First-principles data

compound; space group; system; theory; remark; heat of formation [eV/atom]
tetragonal CdPtY; I4mm; -; PET-OMat-S (machine-learned potential); -; -0.76
monoclinic ordered W₀.₇₅Mo₀.₂₅S₁.₅Se₀.₅; Cm; 2D form, 1-layer; PBE+D3(BJ); -; -0.77
tetragonal Ca₄SiI₂Br₂; P4̄2m; -; PBE; -; -1.15
trigonal MoTiN₂; P3̄m1; -; LDA; doubtful: it includes the strain energy of another functional's geometry; -1.65
SnPbO2; -; sheet; PBE; doubtful: it includes the strain energy of another functional's geometry; -1.17
monoclinic In₆P₄SbAs; Pm; -; PBEsol; -; -0.16
triclinic ZnCsBAs₂O₈; P1̄; -; PBE; doubtful: it includes the strain energy of another functional's geometry; -1.58
tetragonal NiCoSi₄; I4₁/amd; -; PBEsol; -; -0.55
TiSnS4; Imma; -; PET-MAD-S 1.6 (machine-learned potential); -; -1.00
MoW2C3; R32; -; optB86b-vdW; -; -0.24
rhombohedral ordered CdHf₀.₅Zr₀.₅O₃; R3; -; PBE; -; -2.47
α-SnO; -; 2D form, 1-layer; LDA; doubtful: it includes the strain energy of another functional's geometry; -1.46
Zr3O; P6322; -; PBEsol; -; -1.48
In4AlPAs4; R3m; -; PBE+D3; doubtful: it includes the strain energy of another functional's geometry; -0.30
rhombohedral InScO₃; R3̄; -; MACE-MPA-0+D3(BJ) (machine-learned potential); -; -2.77
monoclinic Bi₅SbTe₉; Cm; 2D form, 1-layer; PBE+D3(BJ); -; -0.12
PtAsBr; P3m1; sheet, 1 layer; PET-MAD-S 1.6 (machine-learned potential); doubtful: it includes the strain energy of another functional's geometry; -0.39
In5GaP6; P3m1; -; PET-OMat-S (machine-learned potential); -; -0.25
orthorhombic LaLuB₈; Pmc2₁; -; PBEsol; -; -0.58
trigonal InAgNi; P3m1; -; MACE-MPA-0 (machine-learned potential); -; 0.01
monoclinic GaIn₅As₆; Cm; -; PET-OMat-S (machine-learned potential); -; -0.24
monoclinic ordered Ge₀.₅Sn₀.₅O₂; C2; -; r2SCAN; doubtful: it includes the strain energy of another functional's geometry; -1.58
HfZrCl8; P2; -; optB88-vdW; -; -2.13
rhombohedral SnPb₄Se₄Te; R3m; -; PBE; doubtful: it includes the strain energy of another functional's geometry; -0.54